Calculated properties

- bare rutile TiO2(110), ordered monolayer of the thiol C11H24S (R-SH → RS* + H*, R = undecyl, H* on a surface anion), molecules packed at 5.23 per nm², 2 to a cell: optB88-vdW on rev-vdW-DF2 geometries (remark: this kind of calculation missed its lab check; sensitive to the slab's thickness; such changes were mostly too negative; not every molecule is bonded to the surface; protons moved, so the layer isn't quite the equation's product) change in work function on coating (the step in the vacuum level, with no band bending) -0.98 eV
- clean copper (110) surface, ordered monolayer of the phosphonic acid C4H11O3P (R-PO(OH)2 → RPO3H* + ½ H2, R = butyl), molecules packed at 3.72 per nm², 1 to a cell: rev-vdW-DF2 (remark: this kind of calculation missed its lab check; such changes were mostly too negative; a thicker slab binds a little more weakly) change in work function on coating -0.69 eV
- clean gold (111) surface, ordered monolayer of the phosphonic acid C10H6F17O3P (R-PO(OH)2 → RPO3* + H2, R = 1H,1H,2H,2H-perfluorodecyl), molecules packed at 3.43 per nm², 1 to a cell: rev-vdW-DF2 (remark: this kind of calculation missed its lab check; such changes were mostly too negative; without the herringbone reconstruction) change in work function on coating 1.88 eV
- clean aluminum (111) surface, ordered monolayer of the thiol C7H8S (R-SH → RS* + ½ H2, R = benzyl), molecules packed at 4.84 per nm², 2 to a cell: BEEF-vdW on rev-vdW-DF2 geometries (remark: this kind of calculation missed its lab check; such changes were mostly too negative; a thicker slab binds a little more weakly) change in work function on coating -0.70 eV
- clean tungsten (110) surface, ordered monolayer of the phosphonic acid C7H9O3P (R-PO(OH)2 → RPO3H* + ½ H2, R = benzyl), molecules packed at 4.04 per nm², 2 to a cell: optB88-vdW on rev-vdW-DF2 geometries (remark: this kind of calculation missed its lab check; such changes were mostly too negative; noisy by about 0.05 eV) change in work function on coating -2.42 eV
- clean ruthenium (0001) surface, ordered monolayer of the carboxylic acid C8H8O2 (R-COOH → RCOO* + ½ H2, R = benzyl), molecules packed at 3.17 per nm², 1 to a cell: optB88-vdW on rev-vdW-DF2 geometries (remark: this kind of calculation missed its lab check; such changes were mostly too negative; noisy by about 0.05 eV) change in work function on coating -1.27 eV
- bare rutile SnO2(110), ordered monolayer of the thiol C11H22S (R-SH → RS* + H*, R = undec-10-enyl, H* on a surface anion), molecules packed at 3.11 per nm², 2 to a cell: rev-vdW-DF2 (remark: this kind of calculation missed its lab check; sensitive to the slab's thickness; such changes were mostly too negative) change in work function on coating (the step in the vacuum level, with no band bending) -1.21 eV
- bare (10-10)-oriented GaN surface, ordered monolayer of the carboxylic acid C12H22O2 (R-COOH → RCOO* + H*, R = undec-10-enyl, H* on a surface anion), molecules packed at 4.06 per nm², 2 to a cell: BEEF-vdW on rev-vdW-DF2 geometries (remark: this kind of calculation missed its lab check; such changes were mostly too negative) change in work function on coating (the step in the vacuum level, with no band bending) -0.59 eV
- bare (100)-oriented TiC surface, ordered monolayer of the thiol C6H6S (R-SH → RS* + ½ H2, R = phenyl), molecules packed at 3.57 per nm², 1 to a cell: rev-vdW-DF2 (remark: this kind of calculation missed its lab check; such changes were mostly too negative) change in work function on coating -1.61 eV
- clean nickel (111) surface, ordered monolayer of the thiol C18H38S (R-SH → RS* + ½ H2, R = octadecyl), molecules packed at 5.5 per nm², 2 to a cell: rev-vdW-DF2 (remark: this kind of calculation missed its lab check; such changes were mostly too negative) change in work function on coating -1.85 eV
- bare Rh(111), ordered monolayer of the carboxylic acid C12H22O2 (R-COOH → RCOO* + ½ H2, R = undec-10-enyl), 5.36 molecules per nm², 1 per cell: rev-vdW-DF2 (remark: this kind of calculation missed its lab check; such changes were mostly too negative) change in work function on coating -1.40 eV
- clean silver (111) surface, ordered monolayer of the carboxylic acid C11H5F17O2 (R-COOH → RCOO* + ½ H2, R = 1H,1H,2H,2H-perfluorodecyl), molecules packed at 2.32 per nm², 1 to a cell: BEEF-vdW on rev-vdW-DF2 geometries (remark: this kind of calculation missed its lab check; such changes were mostly too negative) change in work function on coating 0.74 eV